Computed values

[PBEsol ΔSCF on r2SCAN+rVV10 geometries] clean Cu(111) surface, Al atom (in C2H6Al; bonded to 2 C, and to 3 Cu of the surface) of the adsorbed product of the step AlHMe2 → AlMe2* + H*, coverage 1.14 per nm² (remark: its lab check passed, but had no case like this; its calibration, in a metal, may not carry over; the product may have lower forms): Al 2p3/2 binding energy (referenced to the Fermi level, calibrated to one measured line) = 72.50 eV
[PBEsol ΔSCF on r2SCAN+rVV10 geometries] clean m-ZrO2(-111), Al atom (bonded to 3 C, and to O of the surface) of intact adsorbed AlEt3, coverage 0.75 per nm² (remark: its lab check passed, but had no case like this; its calibration, in a metal, may not carry over): EB(Al 2p3/2) (adsorbate-free surface E_vac = 0, calibrated to one experimental line) = 77.12 eV
[PBEsol ΔSCF on r2SCAN+rVV10 geometries] amorphous HfO2 with a surface OH density of 6.7 nm⁻², Al atom (in C4H10AlO; bonded to O and C, and to 2 O of the surface) of the adsorbed product of the step O-H* + AlMe2(OiPr) → O-AlMe(OiPr)* + CH4, coverage 0.84 per nm² (remark: its lab check passed, but had no case like this; one small patch, and a learned potential made the glass; its calibration, in a metal, may not carry over; the product may have lower forms): EB(Al 2p3/2) (adsorbate-free surface E_vac = 0, calibrated to one experimental line) = 77.81 eV
[RPBE ΔSCF on r2SCAN+rVV10 geometries] clean Al(111) surface, surface Al atom (bonded to 7 Al, and to Cl and Ti of the adsorbate; 0.2 Å above the adsorbate-free surface's top heavy atom) beside the adsorbed product of the step TiCl4 → TiCl3* + Cl*, coverage 0.91 per nm² (remark: its lab check passed, but had no case like this; the product may have lower forms): Al 2p3/2 binding energy (referenced to the Fermi level, calibrated to one measured line) = 73.08 eV, ΔEB(Al 2p3/2) relative to the substrate line = 0.43 eV
[r2SCAN ΔSCF on r2SCAN+rVV10 geometries] clean AlN(10-10), surface Al atom (bonded to 3 N, and to O of the adsorbate; level with the adsorbate-free surface's top heavy atom; Al-N 1.78 to 1.87 Å, Al-adsorbate O 1.97 Å) beside intact adsorbed CoCp(CO)2, coverage 1.08 per nm² (remark: its lab check passed, but had no case like this; its calibration, in a metal, may not carry over): EB(Al 2p3/2) (adsorbate-free surface E_vac = 0, calibrated to one experimental line) = 78.10 eV
[HSE06 ΔSCF on r2SCAN+rVV10 geometries] amorphous Al2O3 with 7.2 F atoms/nm², surface Al atom (bonded to 3 O and F, and to F of the adsorbate; 3.2 Å below the adsorbate-free surface's top heavy atom) beside reacted F2 (split into 2 × F (on Al)), coverage 0.90 per nm² (remark: its lab check passed, but had no case like this; one small patch, and a learned potential made the glass; the surface is metastable, as it has a lower form; its calibration, in a metal, may not carry over; other products may be lower): EB(Al 2p3/2) (adsorbate-free surface E_vac = 0, calibrated to one experimental line) = 82.13 eV
[PBEsol ΔSCF on r2SCAN+rVV10 geometries] (101)-oriented α-cristobalite SiO2 with a single-silanol surface concentration of 4.9 × 10¹⁴ cm⁻², Al atom (in CH4Al; bonded to H and C, and to 2 O of the surface) of the adsorbed product of the step O-AlMe(OiPr)* → O-AlHMe* + Me2C=O (earlier: AlMe2(OiPr) monomer binds at O-H and loses Me as CH4), coverage 0.61 per nm² (remark: its lab check passed, but had no case like this; its calibration, in a metal, may not carry over; the product may have lower forms): EB(Al 2p3/2) (adsorbate-free surface E_vac = 0, calibrated to one experimental line) = 79.21 eV
[RPBE ΔSCF on r2SCAN+rVV10 geometries] bare Pt(111), Al atom (in CH3Al; bonded to C, and to 3 Pt of the surface) of reacted AlMe3 (split into CH3Al (on Pt) and 2 × CH3 (on Pt)), coverage 0.94 per nm² (remark: its lab check passed, but had no case like this; its calibration, in a metal, may not carry over; other products may be lower): Al 2p3/2 binding energy (referenced to the Fermi level, calibrated to one measured line) = 72.44 eV
[RPBE ΔSCF on r2SCAN+rVV10 geometries] clean Co(0001) surface, Al atom (in CH3Al; bonded to C, and to 3 Co of the surface) of reacted AlHMe2 (split into CH3Al (on Co), H (on Co) and CH3 (on Co)), coverage 1.19 per nm² (remark: its lab check passed, but had no case like this; its calibration, in a metal, may not carry over; other products may be lower): Al 2p3/2 binding energy (referenced to the Fermi level, calibrated to one measured line) = 72.50 eV
[r2SCAN ΔSCF on r2SCAN+rVV10 geometries] bare Si0.5Ge0.5(100), with buckled dimers (p(2×2)), Al atom (in CH3AlCl; bonded to C and Cl, and to Ge of the surface) of reacted AlMe2Cl (split into CH3AlCl (on Ge and Si) and CH3 (on Si)), coverage 0.82 per nm² (remark: its lab check passed, but had no case like this; one random arrangement of the alloy; its calibration, in a metal, may not carry over; other products may be lower): EB(Al 2p3/2) (adsorbate-free surface E_vac = 0, calibrated to one experimental line) = 79.24 eV